DFT results

We ran r2SCAN+rVV10 on Ag<sub>16</sub>PdSn<sub>7</sub>Se<sub>16</sub>S<sub>8</sub> (space group P1) and found that its ρ is 5.71 g cm⁻³, its energy above the lowest-energy combination of other phases is 68 meV atom⁻¹ and its energy of cohesion is 3.30 eV atom⁻¹.
When 1T-VS2 (space group P-3m1) is calculated with r2SCAN+rVV10, the ρ is 3.62 g cm⁻³, the energy above the lowest-energy combination of other phases is 27 meV atom⁻¹, the energy of cohesion is 4.73 eV atom⁻¹ and the DOS at E<sub>F</sub> is 0.15 per eV per atom.
We ran HSE06 hybrid DFT on KNaNdTaO<sub>5</sub> (space group P4/nmm) and found that its ρ is 5.67 g cm⁻³ and its energy above the lowest-energy combination of other phases is -23 meV atom⁻¹.
When the (001) surface of Cu2Te (space group C2/m) is calculated with RPBE, the DFT-RPBE adsorption energy E<sub>ads</sub> of O is 2.619 eV, the *OOH adsorption energy ΔE from RPBE is 4.57 eV and the RPBE ΔΔE_ads (O − OOH) is -1.95 eV.
We ran r2SCAN+rVV10, without spin-orbit coupling, averaged at 300 K, over all directions on Ag<sub>2</sub>AlBS<sub>4</sub> (space group I-4) and found that its direction-averaged hole mass is 1.11 mₑ.
When the (100) facet of silver indium telluride (space group I-42d) is calculated with r2SCAN meta-GGA (remark: perhaps lowered by a distortion), the surface energy per unit area is 0.4 J/m^2.
When the (100) facet of BaAgInSn<sub>2</sub> (space group I4mm) is calculated with r2SCAN+rVV10, the workfunction is 3.7 eV.
We ran r2SCAN meta-GGA on the (101) facet of HfNb<sub>2</sub>Re (space group Immm) and found that its surface energy per unit area is 2.7 J/m^2.
We ran r2SCAN meta-GGA on CuTa<sub>2</sub>Te<sub>4</sub> (space group C2/m) and found that its E<sub>f</sub> is -0.3 eV atom⁻¹.
We ran r2SCAN meta-GGA on a neutral vacant Ba site in BaAg<sub>2</sub>Ge<sub>2</sub> (space group I4/mmm) and found that its change in net magnetic moment per vacancy is 0.00 μB.
When LuZn<sub>3</sub>N<sub>3</sub> (space group P6<sub>3</sub>/mmc) is calculated with a fit to the RPA's screening (on r2SCAN's bands), the range-separation parameter μ is 1.42 Å⁻¹.
When Sr<sub>2</sub>GaSnN (space group P2<sub>1</sub>/m) is calculated with HSE06 hybrid DFT, the calculated band gap is 0.0 eV.
When the (10-2) facet of La<sub>2</sub>IrO<sub>6</sub> (space group P2<sub>1</sub>/c) is calculated with r2SCAN meta-GGA, the surface energy per unit area is 0.7 J/m^2.
We ran r2SCAN meta-GGA on LiSn<sub>4</sub>Se<sub>5</sub> (space group I4/m) and found that its mean atomic volume is 25 Å^3/atom.
We ran r2SCAN meta-GGA on Ti<sub>2</sub>ZnO (space group Cmcm) and found that its bulk elastic modulus is 158 GPa.
We ran r2SCAN meta-GGA on the (210) facet of NbVP (space group Pnma) and found that its E<sub>ad</sub> (intact H<sub>2</sub>O, r2SCAN) is -0.80 eV.
When K<sub>3</sub>ReN<sub>3</sub> (space group P2<sub>1</sub>/c) is calculated with r2SCAN meta-GGA, the E<sub>f</sub> is -0.5 eV atom⁻¹.
We ran r2SCAN meta-GGA on MgCu2-type ZrW<sub>2</sub> and found that its bulk elastic modulus is 222 GPa.
When the (11-20) facet of Th<sub>5</sub>CSb<sub>3</sub> (space group P6<sub>3</sub>/mcm) is calculated with r2SCAN meta-GGA, the workfunction is 3.6 eV.
We ran DFT (PBEsol) on Mn at an interstitial site in HfTiN<sub>2</sub> (space group R-3m) and found that its interstitial manganese binding energy is -5.13 eV, its change in cell volume induced by one extra manganese atom is 17.0 Å³ and its Δμ<sub>tot</sub> of the cell upon incorporation of a single Mn atom is 0.00 μB.
We ran r2SCAN+rVV10 on Al<sub>2</sub>CS (space group P-4m2) and found that its net magnetic moment μ is 0.0 μB per atom.
We ran r2SCAN meta-GGA on Sc<sub>2</sub>Ag<sub>2</sub>Zn<sub>15</sub> (space group R-3m) and found that its E<sub>f</sub> is -0.2 eV atom⁻¹.
We ran r2SCAN+U on Sr<sub>16</sub>Co<sub>7</sub>CrNb<sub>8</sub>O<sub>48</sub> (space group C2/m) and found that its calculated band gap is 1.8 eV.
When the (11-1) surface of Mg15MoSi16O48 (space group Cm) is calculated with r2SCAN meta-GGA (remark: may be polar), the surface energy per unit area is 1.0 J/m^2.